Calculated properties

| formula | symmetry | method | remark | formation energy [eV per atom] |
|---|---|---|---|---|
| intermetallic Rh$_{2}$CuAl | Pmm2 | MACE-MPA-0 (machine-learned potential) | - | -0.42 |
| LiCuGa2Te4 | I-4 | PET-OMAD-S (machine-learned potential) | - | -0.40 |
| PbAs$_{2}$O$_{6}$ | P$\bar{3}$1m | DFT (LDA) | - | -1.55 |
| ordered Sc$_{0.5}$Ga$_{0.5}$N | P3m1 | DFT (PBEsol) | - | -1.14 |
| Ti$_{2}$CN | P$\bar{6}$m2 | DFT (r2SCAN) | - | -1.37 |
| HfZrCSi | P4/mmm | DFT (LDA) | - | -0.44 |
| scandium zinc carbide (Sc$_{3}$ZnC) | Pm$\bar{3}$m | DFT (r2SCAN) | doubtful: it includes the strain energy of another functional's geometry | -0.55 |
| intermetallic Zr$_{3}$Al | Pm$\bar{3}$m | PET-OMAD-S (machine-learned potential) | - | -0.32 |